At the r2SCAN level, a Zn atom (bonded to 4 O; 3.38 Å from the defect) at interstitial H (charge -1; as a hydroxyl; nearest metals Ga at 2.3 Å, Zn at 2.3 Å, Zn at 2.4 Å, Zn at 2.6 Å and Zn at 2.7 Å) in amorphous GaZnO_x (Ga/Zn = 1/2) (remark: not checked against measurements; a learned potential made the glass; metals trap two of the electrons, and in HSE06 such forms are almost never as stable as charge +1; includes a lasting rearrangement of the glass; without the cell's charged background, about 0.2 eV higher per unit of positive charge; with the core hole its sign may differ) shows an initial-state zinc 1s core-electron binding energy minus its mean value in the film without defects of 0.10 eV and an initial-state zinc 1s core-electron binding energy minus that of the same atom without the defect of -0.03 eV.

At the PBEsol on r2SCAN geometries level, interstitially incorporated Li in amorphous Si2N2O (charge 0, mean over cells) (remark: not checked against measurements; a learned potential made the glass; charge or spin leaves the guest in some cells; an electronic state is unsure; the guest binds to a flaw of the glass in some cells) shows a barrier for 10 Å migration out of its deepest site of 1.32 eV.

At the r2SCAN+rVV10 level, P42/nmc tetragonal Hf0.5Zr0.5O2, La on 12.5% of cation sites, compensating O vacancies on 3.12% of O sites (clamped to the polar phase's (111) plane at -2% biaxial strain, in its own lowest orientation, one quasi-random Hf14Zr14La4O62 cell) (remark: the tetragonal cell is distorted, and is tetragonal only on average) shows an effective CN of La of 7.6, an average bond length of La of 2.442 Å, an effective CN of Hf of 6.6, an average bond length of Hf of 2.130 Å, an effective CN of Zr of 6.7 and an average bond length of Zr of 2.147 Å.

According to HSE06, the Va_O–Va_O center in periclase (MgO) (charge +1, spin 1/2, about D2h symmetry, nucleus: O with 6 Mg at 2.09 to 2.12 Å, 3.7 Å from the atom with the most spin, mean of 4 alike) has an a_iso(¹⁷O) of 8.49 MHz, an A_dip(¹⁷O) (A∥ = A_iso + 2A_dip) of -1.86 MHz, a ¹⁷O NQCC of 0.15 MHz, a nuclear quadrupole coupling asymmetry η of 0.10, a local spin population from Voronoi analysis of 0.003 electrons and a local s-channel spin population (PAW-sphere projection) of -0.001 electrons.